1. bixbyite diindium trioxide, point defect Ca_{In}, charge 0, spin 1/2, on the In site with 6 O at a mean 2.18 Å, about C1 symmetry, nucleus: In with 6 O at 2.13 to 2.20 Å, 2.16 Å from the atom with the most spin: HSE06 (remark: a lower, rearranged state exists; the isotropic part lacks core polarization) ¹¹⁵In isotropic hyperfine constant -140 MHz, anisotropic ¹¹⁵In hyperfine interaction constant b (A∥ = a + 2b) -3.34 MHz